Calculated properties

| crystal | space group | case | theory | remark | result | experiment |
|---|---|---|---|---|---|---|
| 2H-SiC | #186 | - | MACE-MPA-0 (machine-learned potential) | - | elastic modulus C44 128.2 GPa; Poisson's ratio from the Hill-averaged bulk and shear moduli 0.202; theoretical Vickers hardness (H_v, empirical model) 24.42 GPa; longitudinal wave velocity of the polycrystalline aggregate 11.76 km/s; aggregate shear-wave velocity V_S 7.182 km/s; Debye characteristic temperature from elastic data 1074 K | SiC (3C, F-43m): Debye temperature = 1200 K; SiC (phase not stated): Poisson's ratio = 0.17 (single crystal), longitudinal speed of sound = 11.73 km/s (ultrasonic), transverse speed of sound = 7.27 km/s (approximate); SiC (α, P63mc): Vickers hardness = 2500 kgf/mm² (pressureless-sintered dense commercial ceramic) |
| MoO2 | #160 | - | MACE-MPA-0+D3(BJ) (machine-learned potential) | - | elastic modulus C44 8.29 GPa; Poisson's ratio from the Hill-averaged bulk and shear moduli 0.227 | - |
| YGaO3 | #221 | - | BEEF-vdW | - | elastic modulus C44 95.33 GPa; Poisson's ratio from the Hill-averaged bulk and shear moduli 0.267; longitudinal wave velocity of the polycrystalline aggregate 7.227 km/s; aggregate shear-wave velocity V_S 4.077 km/s; Debye characteristic temperature from elastic data 600.8 K | - |
| TaV2Mo2Si10 | #139 | - | MACE-MPA-0 (machine-learned potential) | - | elastic modulus C44 143.2 GPa; Poisson's ratio from the Hill-averaged bulk and shear moduli 0.238; longitudinal wave velocity of the polycrystalline aggregate 8.149 km/s; aggregate shear-wave velocity V_S 4.779 km/s; Debye characteristic temperature from elastic data 663.4 K | - |
| Ti5Cu7 | #164 | - | EAM (force field) | - | elastic modulus C44 24.39 GPa; Poisson's ratio from the Hill-averaged bulk and shear moduli 0.353; longitudinal wave velocity of the polycrystalline aggregate 4.982 km/s; aggregate shear-wave velocity V_S 2.372 km/s; Debye characteristic temperature from elastic data 329.0 K | - |
| FeCu7 | #139 | - | PET-OMat-S (machine-learned potential) | - | elastic modulus C44 79.52 GPa; Poisson's ratio from the Hill-averaged bulk and shear moduli 0.349; longitudinal wave velocity of the polycrystalline aggregate 4.832 km/s; aggregate shear-wave velocity V_S 2.329 km/s; Debye characteristic temperature from elastic data 341.9 K | - |
| ordered ZnS0.5Se0.25Te0.25 | #156 | - | Stillinger-Weber (force field) | - | elastic modulus C44 29.46 GPa; Poisson's ratio from the Hill-averaged bulk and shear moduli 0.332; longitudinal wave velocity of the polycrystalline aggregate 5.498 km/s; aggregate shear-wave velocity V_S 2.758 km/s; Debye characteristic temperature from elastic data 323.9 K | - |
| SmFe2C2 | I4/mmm | - | PET-OMat-S (machine-learned potential) | - | elastic modulus C44 59.04 GPa; Poisson's ratio from the Hill-averaged bulk and shear moduli 0.273; longitudinal wave velocity of the polycrystalline aggregate 5.773 km/s; aggregate shear-wave velocity V_S 3.226 km/s; Debye characteristic temperature from elastic data 470.0 K | - |
| ZnNi2Br6 | P-31m | on the lattice of CdNi2Br6 | r2SCAN+rVV10 | - | elastic modulus C44 5.03 GPa; maximum local spin moment 1.549 Bohr magnetons; Poisson's ratio from the Hill-averaged bulk and shear moduli 0.233 | - |
| K3TeO3F3 | #146 | - | SevenNet-l3i5 (machine-learned potential) | - | elastic modulus C44 18.01 GPa; Poisson's ratio from the Hill-averaged bulk and shear moduli 0.288; longitudinal wave velocity of the polycrystalline aggregate 3.962 km/s; aggregate shear-wave velocity V_S 2.161 km/s; Debye characteristic temperature from elastic data 273.3 K | - |
| La2Co3Ga | R-3m | - | MACE-MPA-0 (machine-learned potential) | - | elastic modulus C44 13.55 GPa; Poisson's ratio from the Hill-averaged bulk and shear moduli 0.381; longitudinal wave velocity of the polycrystalline aggregate 3.852 km/s; aggregate shear-wave velocity V_S 1.688 km/s; Debye characteristic temperature from elastic data 220.1 K | - |
| Li2RaSiSe4 | #121 | - | PET-MAD-S 1.6 (machine-learned potential) | - | elastic modulus C44 16.66 GPa; Poisson's ratio from the Hill-averaged bulk and shear moduli 0.326; longitudinal wave velocity of the polycrystalline aggregate 3.726 km/s; aggregate shear-wave velocity V_S 1.893 km/s; Debye characteristic temperature from elastic data 211.2 K | - |
| Fe3GaC2 | #194 | - | PET-OMat-S (machine-learned potential) | - | elastic modulus C44 72.40 GPa; Poisson's ratio from the Hill-averaged bulk and shear moduli 0.327; longitudinal wave velocity of the polycrystalline aggregate 6.088 km/s; aggregate shear-wave velocity V_S 3.088 km/s; Debye characteristic temperature from elastic data 481.3 K | - |
| HfNi5As | #123 | - | SevenNet-0 (machine-learned potential) | - | elastic modulus C44 62.47 GPa; Poisson's ratio from the Hill-averaged bulk and shear moduli 0.377; longitudinal wave velocity of the polycrystalline aggregate 4.993 km/s; aggregate shear-wave velocity V_S 2.219 km/s; Debye characteristic temperature from elastic data 315.8 K | - |
| Cr2Co3Sn2 | #160 | - | PET-OMat-S (machine-learned potential) | - | elastic modulus C44 52.33 GPa; Poisson's ratio from the Hill-averaged bulk and shear moduli 0.306; longitudinal wave velocity of the polycrystalline aggregate 4.822 km/s; aggregate shear-wave velocity V_S 2.547 km/s; Debye characteristic temperature from elastic data 346.1 K | - |
| Hg2Zn5Te7 | #119 | - | Stillinger-Weber (force field) | - | elastic modulus C44 20.12 GPa; Poisson's ratio from the Hill-averaged bulk and shear moduli 0.335; longitudinal wave velocity of the polycrystalline aggregate 3.361 km/s; aggregate shear-wave velocity V_S 1.674 km/s; Debye characteristic temperature from elastic data 180.3 K | - |
| ordered Zr0.5Ti0.5MnCu4Ga2 | #139 | - | PET-OMat-S (machine-learned potential) | - | elastic modulus C44 75.68 GPa; Poisson's ratio from the Hill-averaged bulk and shear moduli 0.362 | - |
| ordered HgS0.25Se0.5Te0.25 | #160 | - | Stillinger-Weber (force field) | - | elastic modulus C44 16.49 GPa; Poisson's ratio from the Hill-averaged bulk and shear moduli 0.348; longitudinal wave velocity of the polycrystalline aggregate 3.013 km/s; aggregate shear-wave velocity V_S 1.454 km/s; Debye characteristic temperature from elastic data 159.2 K | - |
| Be4FeSi | #216 | - | DFT (r2SCAN) | - | elastic modulus C44 159.0 GPa; Poisson's ratio from the Hill-averaged bulk and shear moduli 0.142; longitudinal wave velocity of the polycrystalline aggregate 10.15 km/s; aggregate shear-wave velocity V_S 6.553 km/s; Debye characteristic temperature from elastic data 1063 K | - |
| GaIn3AlN5 | R3m | on the lattice of ScIn3AlN5 | DFT (PBEsol) | - | elastic modulus C44 55.05 GPa; Poisson's ratio from the Hill-averaged bulk and shear moduli 0.280; longitudinal wave velocity of the polycrystalline aggregate 5.963 km/s; aggregate shear-wave velocity V_S 3.299 km/s; Debye characteristic temperature from elastic data 451.7 K | - |
| ordered In0.2Ga0.8P0.8Sb0.2 | #160 | - | PET-OMAD-S (machine-learned potential) | - | elastic modulus C44 20.50 GPa; Poisson's ratio from the Hill-averaged bulk and shear moduli 0.309; theoretical Vickers hardness (H_v, empirical model) 4.466 GPa; longitudinal wave velocity of the polycrystalline aggregate 4.779 km/s; aggregate shear-wave velocity V_S 2.514 km/s; Debye characteristic temperature from elastic data 295.6 K | - |
| Fe4CoIn5 | #123 | - | SevenNet-l3i5 (machine-learned potential) | - | elastic modulus C44 64.49 GPa; Poisson's ratio from the Hill-averaged bulk and shear moduli 0.412 | - |
| LaCoGe6 | #123 | - | PET-OMat-S (machine-learned potential) | doubtful: the cell is unstable against strain in DFT | elastic modulus C44 2.96 GPa; Poisson's ratio from the Hill-averaged bulk and shear moduli 0.449 | - |
| CoAu4Ni2Cu | #99 | - | EAM (force field) | - | elastic modulus C44 66.71 GPa; Poisson's ratio from the Hill-averaged bulk and shear moduli 0.378; longitudinal wave velocity of the polycrystalline aggregate 3.604 km/s; aggregate shear-wave velocity V_S 1.597 km/s; Debye characteristic temperature from elastic data 222.0 K | - |
| Cs2CuAuCl6 | #139 | - | MACE-MPA-0 (machine-learned potential) | - | elastic modulus C44 3.98 GPa; Poisson's ratio from the Hill-averaged bulk and shear moduli 0.290; longitudinal wave velocity of the polycrystalline aggregate 2.360 km/s; aggregate shear-wave velocity V_S 1.282 km/s; Debye characteristic temperature from elastic data 136.3 K | - |
| CoNiCuAl2 | P3m1 | - | PET-OMat-S (machine-learned potential) | - | elastic modulus C44 44.21 GPa; Poisson's ratio from the Hill-averaged bulk and shear moduli 0.322; longitudinal wave velocity of the polycrystalline aggregate 5.972 km/s; aggregate shear-wave velocity V_S 3.063 km/s; Debye characteristic temperature from elastic data 431.1 K | - |
| MnZn2 | #123 | - | PET-OMat-S (machine-learned potential) | not the ground state | elastic modulus C44 49.32 GPa; Poisson's ratio from the Hill-averaged bulk and shear moduli 0.298; longitudinal wave velocity of the polycrystalline aggregate 4.126 km/s; aggregate shear-wave velocity V_S 2.212 km/s; Debye characteristic temperature from elastic data 285.1 K | - |
| Ti2MoPt | #123 | - | EAM (force field) | - | elastic modulus C44 91.39 GPa; Poisson's ratio from the Hill-averaged bulk and shear moduli 0.346; longitudinal wave velocity of the polycrystalline aggregate 5.063 km/s; aggregate shear-wave velocity V_S 2.459 km/s; Debye characteristic temperature from elastic data 323.6 K | - |
| W2InC | #194 | - | PET-OMat-S (machine-learned potential) | - | elastic modulus C44 76.31 GPa; Poisson's ratio from the Hill-averaged bulk and shear moduli 0.309; longitudinal wave velocity of the polycrystalline aggregate 4.659 km/s; aggregate shear-wave velocity V_S 2.450 km/s; Debye characteristic temperature from elastic data 331.2 K | - |
| NiAuPd3Ag | #187 | - | PET-OMat-S (machine-learned potential) | - | elastic modulus C44 8.67 GPa; Poisson's ratio from the Hill-averaged bulk and shear moduli 0.423 | - |
| Al | - | - | DFT (PBEsol) | - | elastic modulus C44 38.53 GPa; Poisson's ratio from the Hill-averaged bulk and shear moduli 0.318; longitudinal wave velocity of the polycrystalline aggregate 6.832 km/s; aggregate shear-wave velocity V_S 3.528 km/s; Debye characteristic temperature from elastic data 464.4 K | C44 = 28 GPa (fcc, single crystal, 298 K), Poisson's ratio = 0.345 (isotropic), longitudinal speed of sound = 6260 m/s (from measured elastic properties), transverse speed of sound = 3.04 km/s (298 K), Debye temperature = 428 K (fcc) |
| In7As3Sb4 | #146 | - | PET-MAD-S 1.6 (machine-learned potential) | - | elastic modulus C44 19.03 GPa; Poisson's ratio from the Hill-averaged bulk and shear moduli 0.304; theoretical Vickers hardness (H_v, empirical model) 3.287 GPa; longitudinal wave velocity of the polycrystalline aggregate 3.705 km/s; aggregate shear-wave velocity V_S 1.968 km/s; Debye characteristic temperature from elastic data 206.3 K | - |